Simulation summary

HfSnS4 [Imma, #74], neutral Hf antisite on the Sn site, 24-atom simulation cell, with respect to the elemental phases | DFT (r2SCAN) | energy of formation: -4.17 eV
fluorite-type nickel disilicide, neutral Ni vacancy, in the silicon-rich limit, using a cell of 24 atoms | DFT-LDA (remark: doubtful: it includes the strain energy of another functional's geometry) | energy of formation: 1.39 eV
SrCaCrReO6 [F-43m, #216] | PW91 (remark: doubtful) | DOS near E_F (about ±0.4 eV): 0.224 states/eV per atom | spin polarisation in the vicinity of the Fermi level: -87.60 % | largest local spin magnetic moment μ_spin: 2.301 μ_B
SnGeSc2Te5 [Cm] | revPBE | hole effective mass m_h* harmonically averaged over directions: 0.219 m_0